Calculated properties

With HSE12s, we obtain for Ag4NiRh (space group I422) a net magnetic moment μ of 0.3 μB per atom.

With r²SCAN, we obtain for GaInO7Zn4 (space group P6_3/mmc) (-2.4% biaxial strain in the (0001) plane) an ε_s of 10.